DFT results

According to VASP (PBEsol with hybrid band edges), CuGaSe2:Li (N_Li = 10^17.2 cm⁻³, T_growth = 915 °C, anion share = 1, Cu share = 1) (remark: a lower limit) has a log₁₀(solubility/cm⁻³) of 21.50.